Calculated properties

According to r²SCAN, K₂HfTeO₆ in No. 225 has a formation energy of -2.28 eV/atom.
At the rSCAN level, Ru₂AlNi in No. 25 (remark: doubtful: it includes the strain energy of another functional's geometry) shows a formation energy of -0.22 eV/atom.
At the r²SCAN level, ordered Ta₀.₅Nb₀.₅N in No. 157 shows a formation energy of -1.35 eV/atom.
At the rSCAN level, SnPbTe₂ in No. 166 (remark: doubtful: it includes the strain energy of another functional's geometry) shows a formation energy of -0.38 eV/atom.
According to PET-OMAD-S (machine-learned potential), Hf2Nb2CN in Cmmm has a formation energy of -0.90 eV/atom.
At the r²SCAN level, Li₅VO₅ in No. 12 shows a formation energy of -2.29 eV/atom.
At the GGA-PBEsol level, LaLuH4 in P4/nmm (2 + 2 superlattice) shows a formation energy of -0.69 eV/atom.
According to GGA-PBEsol, VNiC in No. 189 has a formation energy of -0.17 eV/atom.
At the r²SCAN level, CdInAsTe in R3m shows a formation energy of -0.43 eV/atom.
At the DFT-LDA level, VPd5 in Cmmm (remark: doubtful: it includes the strain energy of another functional's geometry) shows a formation energy of -0.19 eV/atom.
At the GGA-PBEsol level, RbCd₄P₂Bi in No. 166 shows a formation energy of -0.13 eV/atom.
At the TM level, CdTaN₂ in No. 141 shows a formation energy of -0.17 eV/atom.
According to r²SCAN, Sc₄Ga₂N in No. 139 has a formation energy of -1.03 eV/atom.
According to MACE-MPA-0 (machine-learned potential), Hf2SnSiO8 in Cmm2 has a formation energy of -2.91 eV/atom.
At the MACE-MPA-0 (machine-learned potential) level, ZnO2 in Pa-3 shows a formation energy of -0.89 eV/atom. In the lab, it shows a formation enthalpy of -300 kJ/mol, or -1.04 eV/atom.
According to r²SCAN, Mg₂Zn₂S₃Te in No. 156 has a formation energy of -1.09 eV/atom.
At the WC level, NbSiC in P4/nmm (remark: doubtful: it includes the strain energy of another functional's geometry) shows a formation energy of -0.16 eV/atom.
According to PBEsol+SOC, SrPdH₆ in No. 166 has a formation energy of -0.33 eV/atom.
At the AM05 level, TaRuSi in No. 63 (remark: doubtful: it includes the strain energy of another functional's geometry) shows a formation energy of -0.59 eV/atom.
According to r2SCAN+D3(BJ), ordered GaTe₀.₇₅Se₀.₂₅ in No. 156 has a formation energy of -0.46 eV/atom.
According to r2SCAN+SOC, Ga₃P₂As in No. 21 has a formation energy of -0.50 eV/atom.
According to GGA-PBEsol, In₂GaAlP₃Sb in No. 8 has a formation energy of -0.22 eV/atom.
At the r2SCAN+SOC level, IrPt5 in C2/m (remark: doubtful: it includes the strain energy of another functional's geometry) shows a formation energy of 0.05 eV/atom.
At the RPA@r2SCAN level, Nb₂IrRh in No. 123 shows a formation energy of -0.50 eV/atom.